Calculated properties

According to r²SCAN, B2CrGaO6 (R-3, No. 148) (temperature: 300, grain: 20) has a 4-phonon to total scattering rate ratio for heat-carrying modes (phonon BTE, r2SCAN, 300 K) of 2.6 % and a mean free path above which phonons carry half of the heat at 300 K (Boltzmann transport, r²SCAN) of 67.9 nm. According to r²SCAN, Sc6OsCu5 (Immm) has a resistivity ρ at 300 K of 27 μΩ-cm. At the r2SCAN+rVV10 level, Au2BaS2 (I4_1/amd, No. 141) shows a magnetization M of 0.0 Bohr magnetons per atom. According to r²SCAN, magnesium tantalate (P4_2/mnm, No. 136) (temperature: 300, grain: 20) has a max. principal κ_L (300 K, BTE, r2SCAN) of 6.66 W/mK, an isotopically pure average lattice thermal conductivity at 300 K (r2SCAN, BTE) of 6.34 W/mK, a 4-phonon to total scattering rate ratio for heat-carrying modes (phonon BTE, r2SCAN, 300 K) of 14.4 %, a mean free path above which phonons carry half of the heat at 300 K (Boltzmann transport, r²SCAN) of 20.8 nm, a lattice contribution to the thermal conductivity along a at 300 K (Boltzmann transport, r2SCAN functional) of 6.66 W/mK and a κ_lat,b (300 K, BTE, r2SCAN) of 6.66 W/mK. At the r2SCAN with independent particles and HSE06's gap level, AgAlHgMgO4 (P2/m, No. 10) shows a spread of the absorption onset energy E_onset between polarisations of 0.14 eV, a high-frequency dielectric constant ε_∞ in the independent-particle approximation of 5.61, a maximum theoretical power conversion efficiency (PCE) of a solar absorber layer 500 nm thick of 8.3 % and an abs. coeff. (589 nm) of 0.00 per μm. According to r²SCAN, AsCoNa (P4/nmm, No. 129) has a ΔH_f of -0.3 eV/atom. At the derived from harmonic phonons (r2SCAN, with PBEsol+U's Born charges) level, Ni5O4S (P6_3/mmc, No. 194) shows a harmonic ρc_v(298 K) from r2SCAN of 3.55 MJ/(m³·K). At the r2SCAN, from the Fermi surface level, Pd5Si3 (Pbam, No. 55) shows an average plasma frequency of 4.31 eV. At the PBEsol level, Ca5Sm2Rh (C2/m) (wavelength: 633, thickness: 10) shows a CIE 1976 colour parameter b* of 7, a metric chroma (C*) of 7, a flat-surface absorptance averaged over the solar spectrum of 40 %, a visible light transmittance of a film 10 nm thick of 45 %, a width of the photon-energy interval showing hyperbolic behaviour of 0.00 eV and a reflectance difference between polarizations at 633 nm of 7 points. At the r2SCAN's bands fitted to HSE06's (with spin-orbit coupling) level, Sb2SrZn2 (Pnma, No. 62) (temperature: 300, bands: hse06, carriers: holes, doping: 19) shows an E_g used (HSE06+SOC) of 0.48 eV. According to r²SCAN, the (100) surface plane of PReRu (Pnma, No. 62) has a vacuum work function of 4.9 eV. According to HSE06+D3, AlInTe2 (I-42d, No. 122) has a ΔH_f of -0.3 eV/atom.